Simulation summary

According to DFT-r2SCAN, the (010) surface of MgCd3SSe3 (space group Cm) (6.4 Å film) has an electron affinity of 3.71 eV.
According to DFT-HSE06, Mn replacing Ni in Al6Cu2AgNi (space group #156) (1 in 4) has a substitution energy of 2.33 eV.
At the DFT-r2SCAN level, a neutral vacancy on the Tl sublattice (4-fold site) in TlK (space group #64) (24-atom cell) (remark: doubtful: a label or description may not fit the structure that was computed) shows a mean outward shift of the defect site's first shell of neighbours of -0.562 Å and a largest shift of a host atom of 1.777 Å.
According to DFT (LDA), Sn2Ag3Au4(100) surface (space group #12) (13.1 Å film) has a density of states within about 0.2 eV of the Fermi level of 0.309 states/eV per atom.
According to DFT-PBEsol, Ga2In2STe3(11-20) surface (space group #160) (10.4 Å film) has a density of states within about 0.2 eV of the Fermi level of 0.258 states/eV per atom.
At the r2SCAN+D3(BJ)-ATM+SOC level, a freestanding sheet of Cu2Sb2S5 (space group #12) (2 layers) shows a cleavage energy of 0.30 J/m².
According to DFT-r2SCAN, Sb replacing Bi in Bi2Pd3S2 (space group #199) (1 in 8) has a substitution energy of 0.05 eV.
According to DFT-HSE06, W5Nb2Al (space group #6) has a volume of 16.2 Å³ per atom.
According to DFT (LDA), Mo substituting for Ru (next to 4 Al and 4 Ti) in Ti2Ru3IrAl2 (space group P4/mmm) (1 in 12) (remark: doubtful: it includes the strain energy of another functional's geometry) has a substitution energy of 2.04 eV.
At the r2SCAN0 level, Sc3Y2LaO9 (space group #1) shows a calculated widest gap near the Fermi level of 5.989 eV and a calculated gap between filled and empty levels of 5.989 eV.
At the optB88-vdW level, Zr8C4O (space group #115) shows a density of states within about 0.4 eV of the Fermi level of 0.540 states/eV per atom.
At the rev-vdW-DF2 level, purple plague (Al2Au) (space group #225) (remark: doubtful) shows a density of states within about 0.4 eV of the Fermi level of 0.339 states/eV per atom.
At the DFT-r2SCAN level, the (11-20) surface of NiAs-type AlP (space group P63/mmc) (8.9 Å film) shows a work function of 5.57 eV.
According to PET-OMat-S (machine-learned potential), Co replacing Be in B3 BeTe (1 in 16) has a substitution energy of 1.44 eV.
At the DFT-r2SCAN level, Zr2B(11-20) surface (space group #160) (7.9 Å film) (remark: doubtful: the cells may differ in a second way, such as a distortion that only some of them made, so their differences needn't come from the stated change) shows a density of states within about 0.2 eV of the Fermi level of 1.009 states/eV per atom.
According to PET-MAD-S 1.6 (machine-learned potential), MgBa2S2I2(100) surface (space group #139) (7.4 Å film) has a surface energy of 0.53 J/m².
At the DFT-PBEsol level, a (110)-oriented slab of CdBa (about 9 Å thick) shows a lattice constant a of 4.148 Å, a lattice constant b of 5.867 Å, a mean distance to the nearest neighbour of 3.509 Å and a height between the outermost atoms of 5.917 Å.
At the SG4 level, Ga3ZnCo4(11-20) surface (space group #166) (10.0 Å film) shows a work function of 4.80 eV.
According to vdW-DF3-opt1, the (110) surface of BaB6 (space group Pm-3m) (12.0 Å film) (remark: doubtful: it includes the strain energy of another functional's geometry) has a surface energy of 2.90 J/m².
At the DFT-HSE06 level, a neutral C interstitial defect in Rh6HfSb (space group #123) (32-atom cell, from the pure elements) (remark: doubtful: it includes the strain energy of another functional's geometry) shows a formation energy of -0.23 eV.
At the vdW-DF2 level, Bi replacing Zn in Zn2SiO4-II (1 in 8) (remark: doubtful: it includes the strain energy of another functional's geometry) shows a substitution energy of 3.73 eV.
At the SevenNet-0 (machine-learned potential) level, Ca4S3OCl4 (space group #5) (remark: doubtful: it includes the strain energy of another functional's geometry) shows a formation energy of -1.96 eV per atom.
According to PET-MAD-S 1.6 (machine-learned potential), Ba3NF3 (space group P21/m) has a shear modulus (Hill average) of 22.81 GPa, a Young's modulus (Hill average) of 58.67 GPa, a Poisson's ratio (Hill average) of 0.286, a longitudinal speed of sound in a polycrystal of 3.906 km/s, a transverse speed of sound in a polycrystal of 2.139 km/s and an elastic Debye temperature of 249.8 K.
According to DFT-HSE06, In3BAs2Sb2 (space group #1) has a calculated widest gap near the Fermi level of 0.216 eV and a calculated gap between filled and empty levels of 0.216 eV.